Compound & Space group & System & Functional & Result \\
\hline
Sn3GeO8 & Pmmm & biaxially strained by +1% in the (010) plane & PET-OMat-S+D3(BJ) (machine-learned potential) & total energy per atom referenced to zero strain 3.388 meV per atom; mean in-plane normal stress in the tension-positive convention 4.514 GPa \\
GaW3C2 & P63/mmc & - & DFT-PBEsol & atomic volume 12.2 Å³/atom \\